Crystal & System & Functional & Remark & Result \\
\hline
amorphous multicomponent oxide with In, Ga and Zn cations in a mole ratio of 3:1:1 & In atom (bonded to 6 O at 2.05 to 2.36 Å), defect-free, quenched sample 7 & r2SCAN with semicore states & such values missed their lab check, which had only other elements; a learned potential made the glass & quadrupole coupling constant C_Q of ¹¹⁵In 300 MHz \\
amorphous multicomponent oxide with In, Ga and Zn cations in a mole ratio of 5:1:6 & In atom (bonded to 5 O; 2.63 Å from the defect) at an O vacancy with one H 2.1 Å away (charge -1; as H on metal; the missing O was bonded to 2 In and 2 Zn; the metals nearest to the vacant site are In at 1.4 Å, Zn at 2.2 Å, Zn at 2.6 Å, Zn at 2.7 Å and In at 2.7 Å) & HSE06 on r2SCAN geometries & such values missed their lab check, which had only other elements; a learned potential made the glass; the structure isn't a minimum in HSE06; it may ionize in a larger cell; metals trap two of the electrons, and in HSE06 such forms are almost never as stable as charge +1 & quadrupole coupling constant C_Q of ¹¹⁵In -235 MHz \\
amorphous ternary oxide containing indium and zinc in a mole ratio of 2 to 1 & In atom (bonded to 6 O; to 5 O without the defect; 3.62 Å from the defect) at an O vacancy (charge +2; the missing O was bonded to 2 In and 2 Zn; nearest metals Zn at 2.0 Å, In at 2.2 Å, Zn at 2.3 Å, In at 2.4 Å and In at 3.6 Å) & HSE06 on r2SCAN geometries & such values missed their lab check, which had only other elements; a learned potential made the glass; includes a lasting rearrangement of the glass & quadrupole coupling constant C_Q of ¹¹⁵In 204 MHz \\
amorphous ternary oxide containing indium and gallium in a mole ratio of 1 to 2 & In atom (neighbours O at 2.02, 2.07, 2.10, 2.20 and 2.30 Å; nearest metal Ga at 3.01 Å; 2.72 Å from the defect) at an O vacancy (charge +2; the missing O was bonded to 3 In and 1 Ga; nearest metals Ga at 2.3 Å, In at 2.3 Å, In at 2.4 Å, In at 2.7 Å and Ga at 2.9 Å) & LAK on r2SCAN geometries & such values missed their lab check, which had only other elements; a learned potential made the glass; the sign means little, as η is near 1 & quadrupole coupling constant C_Q of ¹¹⁵In 346 MHz; electric-field-gradient (EFG) asymmetry η 0.92 \\